Simulation summary

Task: estimate the DFT (r2SCAN) result for Ta₂Hf₂MgC₂ (P3̄m1).
Answer: mass per unit volume 11.37 g cm⁻³, signed distance to the hull of all other phases (positive above) 54 meV atom⁻¹, cohesion energy 7.10 eV atom⁻¹ and density of states at the Fermi level 0.37 per eV per atom

Task: estimate the r2SCAN+U result for Mo₂O₅ (molybdenum(V) oxide) (P1̄).
Answer: mass per unit volume 4.17 g cm⁻³

Task: estimate the DFT (r2SCAN) result for V2(CN2)N2 (C2/m).
Answer: mass per unit volume 3.63 g cm⁻³, signed distance to the hull of all other phases (positive above) 186 meV atom⁻¹ and cohesion energy 5.75 eV atom⁻¹

Q: What does DFT (r2SCAN) give for NbLaBaO₅ (P1̄)?
A: The mass per unit volume is 5.89 g cm⁻³, the signed distance to the hull of all other phases (positive above) is 38 meV atom⁻¹ and the cohesion energy is 6.66 eV atom⁻¹.

Task: estimate the r2SCAN+U result for distorted infinite-layer FeCaO₂.
Answer: mass per unit volume 4.15 g cm⁻³ and signed distance to the hull of all other phases (positive above) 35 meV atom⁻¹

Q: What does r2SCAN+rVV10 give for LaRuSiO5 (Pbam)?
A: The mass per unit volume is 6.27 g cm⁻³, the signed distance to the hull of all other phases (positive above) is 116 meV atom⁻¹ and the cohesion energy is 6.42 eV atom⁻¹.

When TiGe (orthorhombic, Pmm2) is measured, the density is 5.86 g/cm³.
Q: What does DFT (PBEsol) give for TiGe (Pnma)?
A: The mass per unit volume is 6.41 g cm⁻³, the signed distance to the hull of all other phases (positive above) is 31 meV atom⁻¹ and the density of states at the Fermi level is 0.23 per eV per atom.

Task: estimate the DFT (r2SCAN) result for W2NiCu (I4/mmm).
Answer: mass per unit volume 15.17 g cm⁻³, signed distance to the hull of all other phases (positive above) 315 meV atom⁻¹, cohesion energy 5.83 eV atom⁻¹ and density of states at the Fermi level 1.11 per eV per atom

Q: What does DFT (r2SCAN) give for Ge₂N (Pm)?
A: The mass per unit volume is 5.31 g cm⁻³, the signed distance to the hull of all other phases (positive above) is 92 meV atom⁻¹ and the cohesion energy is 4.19 eV atom⁻¹.

Task: estimate the hybrid DFT (HSE06) result for TcRuHf₄Ba₅KO₁₈ (P2/m).
Answer: mass per unit volume 7.71 g cm⁻³ and signed distance to the hull of all other phases (positive above) 11 meV atom⁻¹

Task: estimate the r2SCAN+U result for NiGaF5 (Immm).
Answer: mass per unit volume 4.32 g cm⁻³ and signed distance to the hull of all other phases (positive above) 93 meV atom⁻¹

Q: What does DFT (r2SCAN) give for IrLa₂CaO₆ (C2/c)?
A: The mass per unit volume is 6.87 g cm⁻³, the signed distance to the hull of all other phases (positive above) is 80 meV atom⁻¹ and the cohesion energy is 6.14 eV atom⁻¹.

Q: What does DFT (r2SCAN) give for MoTaO (P4/mmm)?
A: The mass per unit volume is 12.61 g cm⁻³, the signed distance to the hull of all other phases (positive above) is 739 meV atom⁻¹, the cohesion energy is 6.28 eV atom⁻¹ and the density of states at the Fermi level is 0.59 per eV per atom.

Task: estimate the DFT (r2SCAN) result for CuVSi (P6̄2m).
Answer: mass per unit volume 6.11 g cm⁻³, signed distance to the hull of all other phases (positive above) 66 meV atom⁻¹, cohesion energy 4.73 eV atom⁻¹ and density of states at the Fermi level 0.37 per eV per atom

Experimentally, Al2O8P2 (phase not stated) has a density of 2.56 g/cm³ (specific gravity).
Task: estimate the DFT (r2SCAN) result for Al₂O₈P₂ (Imm2).
Answer: mass per unit volume 1.74 g cm⁻³, signed distance to the hull of all other phases (positive above) 108 meV atom⁻¹ and cohesion energy 5.81 eV atom⁻¹

Q: What does DFT (r2SCAN) give for Fe₉C₂ (P321)?
A: The mass per unit volume is 7.35 g cm⁻³, the signed distance to the hull of all other phases (positive above) is 169 meV atom⁻¹, the cohesion energy is 5.03 eV atom⁻¹ and the density of states at the Fermi level is 0.75 per eV per atom.

Q: What does DFT (r2SCAN) give for Ru₄Fe₃Cr (Pmm2) (without spin polarization)?
A: The mass per unit volume is 10.84 g cm⁻³, the cohesion energy is 5.03 eV atom⁻¹ and the density of states at the Fermi level is 0.899 per eV per atom.

Task: estimate the r2SCAN+rVV10 result for Sn₃S₅ (P1̄).
Answer: mass per unit volume 4.32 g cm⁻³, signed distance to the hull of all other phases (positive above) 70 meV atom⁻¹ and cohesion energy 3.67 eV atom⁻¹

Q: What does r2SCAN+rVV10 give for SnCdSb₂ (P4̄m2)?
A: The mass per unit volume is 5.72 g cm⁻³, the signed distance to the hull of all other phases (positive above) is 19 meV atom⁻¹, the cohesion energy is 2.61 eV atom⁻¹ and the density of states at the Fermi level is 0.06 per eV per atom.

Task: estimate the DFT (r2SCAN) result for La₃SrSbSe₄ (P2₁/m).
Answer: mass per unit volume 5.67 g cm⁻³, signed distance to the hull of all other phases (positive above) 42 meV atom⁻¹, cohesion energy 5.05 eV atom⁻¹ and density of states at the Fermi level 0.02 per eV per atom

Task: estimate the DFT (r2SCAN) result for In₂CuGeO₆ (Pbca).
Answer: mass per unit volume 6.68 g cm⁻³, signed distance to the hull of all other phases (positive above) 21 meV atom⁻¹ and cohesion energy 4.57 eV atom⁻¹

Task: estimate the DFT (r2SCAN) result for Nb3N4 (Pbcn).
Answer: mass per unit volume 6.88 g cm⁻³, signed distance to the hull of all other phases (positive above) 60 meV atom⁻¹, cohesion energy 6.65 eV atom⁻¹ and density of states at the Fermi level 0.44 per eV per atom

Task: estimate the r2SCAN+rVV10 result for YMg₂O₆P (Cmc2₁).
Answer: mass per unit volume 3.84 g cm⁻³, signed distance to the hull of all other phases (positive above) 115 meV atom⁻¹ and cohesion energy 5.97 eV atom⁻¹

Q: What does r2SCAN+rVV10 give for AgSb₃Te₂ (P3̄m1)?
A: The mass per unit volume is 7.20 g cm⁻³, the signed distance to the hull of all other phases (positive above) is 48 meV atom⁻¹, the cohesion energy is 2.79 eV atom⁻¹ and the density of states at the Fermi level is 0.30 per eV per atom.